Simulation summary

amorphous mixed oxide of indium, gallium and zinc in the atomic proportions 3:2:1, in the absence of defects; HSE06 on r2SCAN geometries (remark: such values missed their lab check; a learned potential made the glass); mean absolute ¹⁷O quadrupolar coupling constant C_Q averaged over 8 quenched samples 3.89 MHz; average absolute oxygen-17 quadrupole coupling constant C_Q (smallest of 8 quenched samples) 3.78 MHz; ¹⁷O ⟨abs(C_Q)⟩ (max over 8 quenched cells) 4.10 MHz; 1σ scatter of the mean quadrupole coupling constant magnitude C_Q of ¹⁷O over 8 quenched samples 0.10 MHz; mean magnitude of the ⁶⁷Zn nuclear quadrupole coupling constant C_Q, averaged over 8 quenched samples 21.3 MHz; minimum mean magnitude of the ⁶⁷Zn nuclear quadrupole coupling constant C_Q over 8 quenched samples 20.5 MHz
c-Si, Ca interstitial, charge 0, spin 1, about C3v symmetry, nucleus: Si with 4 Si at 2.34 to 2.49 Å and 1 Ca at 2.82 Å, 2.82 Å from the atom with the most spin, mean of 3 alike; DD-PBE0 on HSE06 geometries (remark: probably depends on the cell's size; the isotropic part lacks core polarization); ²⁹Si Fermi contact term 2.10 MHz; A_dip(²⁹Si) (A∥ = A_iso + 2A_dip) -0.86 MHz